{"compound": "Ga2TeSe", "space_group": "R3m", "method": "PET-MAD-S 1.6+D3(BJ) (machine-learned potential)", "lowest optical-branch frequency at the BZ center (negative for an imaginary mode) [1/cm]": 51.33}
{"compound": "LaAsO4", "space_group": "I41/amd", "system": "at 16 GPa", "method": "LDA", "lowest optical-branch frequency at the BZ center (negative for an imaginary mode) [1/cm]": -115.0, "average ε_∞": 3.773, "directionally averaged long-wavelength refractive index": 1.942, "optical birefringence (extraordinary minus ordinary)": 0.067}
{"compound": "ZnHgTe₂", "space_group": "P4̄m2, No. 115", "system": "under uniaxial strain of -1.5% in the [110] direction", "method": "PBEsol", "lowest optical-branch frequency at the BZ center (negative for an imaginary mode) [1/cm]": 30.12}
{"compound": "SiGe", "space_group": "P3m1", "method": "GFN1-xTB (tight binding)", "lowest optical-branch frequency at the BZ center (negative for an imaginary mode) [1/cm]": 47.67}
{"compound": "V2MoRu", "space_group": "Fm-3m", "system": "at 6 GPa", "method": "r2SCAN", "lowest optical-branch frequency at the BZ center (negative for an imaginary mode) [1/cm]": 212.4}
{"compound": "Sc2Ge2S5", "space_group": "P-3m1", "method": "LDA", "lowest optical-branch frequency at the BZ center (negative for an imaginary mode) [1/cm]": 35.46}
{"compound": "HfSiO4", "space_group": "Cmmm", "system": "on the lattice of GeSiO4", "method": "CHGNet 0.3.0 (machine-learned potential)", "lowest optical-branch frequency at the BZ center (negative for an imaginary mode) [1/cm]": -137.7}
{"compound": "CdCl2-type NiCl₂", "space_group": "R3̄m, No. 166", "system": "(0001) in-plane biaxial strain of -3%", "method": "r2SCAN+rVV10", "lowest optical-branch frequency at the BZ center (negative for an imaginary mode) [1/cm]": 181.3}
{"compound": "Au₆Cs₄S₅", "space_group": "P31m, No. 157", "system": "under uniaxial strain of +1.5% in the [0001] direction", "method": "r2SCAN", "lowest optical-branch frequency at the BZ center (negative for an imaginary mode) [1/cm]": 23.40, "average ε_∞": 4.115, "directionally averaged long-wavelength refractive index": 2.029, "optical birefringence (extraordinary minus ordinary)": -0.252}
{"compound": "CoIr₂Ru₂", "space_group": "R3m, No. 160", "method": "PET-OMat-S (machine-learned potential)", "lowest optical-branch frequency at the BZ center (negative for an imaginary mode) [1/cm]": 76.31}
{"compound": "LiBSe2", "space_group": "P3m1", "system": "-1.5% biaxial strain in the (0001) plane", "method": "MACE-MPA-0 (machine-learned potential)", "lowest optical-branch frequency at the BZ center (negative for an imaginary mode) [1/cm]": 73.88}
{"compound": "ZrNbC₂", "space_group": "P4/mmm, No. 123", "method": "PBEsol", "lowest optical-branch frequency at the BZ center (negative for an imaginary mode) [1/cm]": 221.3}
{"compound": "GeSe", "system": "sheet, +2% biaxial strain in its plane", "method": "LDA", "lowest optical-branch frequency at the BZ center (negative for an imaginary mode) [1/cm]": 76.25}
{"compound": "AlB2-type Ni₂Th", "system": "in the ThCu₂ lattice", "method": "r2SCAN", "lowest optical-branch frequency at the BZ center (negative for an imaginary mode) [1/cm]": 78.40}
{"compound": "cubic perovskite PbKCl₃", "method": "MACE-MPA-0 (machine-learned potential)", "lowest optical-branch frequency at the BZ center (negative for an imaginary mode) [1/cm]": -53.09}
{"compound": "L10 CuNi", "system": "(001) in-plane biaxial strain of -1.6%", "method": "PET-OMat-S (machine-learned potential)", "lowest optical-branch frequency at the BZ center (negative for an imaginary mode) [1/cm]": 192.5}
{"compound": "C", "space_group": "R3̄m, No. 166", "method": "rev-vdW-DF2", "lowest optical-branch frequency at the BZ center (negative for an imaginary mode) [1/cm]": 18.10}
{"compound": "Sr2ZnN2", "space_group": "I4/mmm", "system": "+1% biaxial strain in the (001) plane", "method": "PET-MAD-S 1.6 (machine-learned potential)", "lowest optical-branch frequency at the BZ center (negative for an imaginary mode) [1/cm]": 120.6}
{"compound": "KLaZr2O6", "space_group": "I-42m", "method": "SevenNet-l3i5 (machine-learned potential)", "lowest optical-branch frequency at the BZ center (negative for an imaginary mode) [1/cm]": -105.5}
{"compound": "RuBaO₂S", "space_group": "P4/mmm, No. 123", "method": "MACE-MPA-0 (machine-learned potential)", "lowest optical-branch frequency at the BZ center (negative for an imaginary mode) [1/cm]": -144.1}
{"compound": "rock-salt TiN", "space_group": "Fm-3m", "system": "-4.5% biaxial strain in the (001) plane", "method": "MEAM (force field)", "lowest optical-branch frequency at the BZ center (negative for an imaginary mode) [1/cm]": 320.9}
{"compound": "InAlN2", "space_group": "P3m1", "method": "LDA", "lowest optical-branch frequency at the BZ center (negative for an imaginary mode) [1/cm]": 144.3}
{"compound": "YBiCr2O6", "space_group": "R3", "method": "PET-OMat-S (machine-learned potential)", "lowest optical-branch frequency at the BZ center (negative for an imaginary mode) [1/cm]": 103.8}
{"compound": "GaIn₂N₃", "space_group": "P3̄m1, No. 164", "system": "(101̄0) in-plane biaxial strain of +2.25%", "method": "LDA", "lowest optical-branch frequency at the BZ center (negative for an imaginary mode) [1/cm]": -116.4}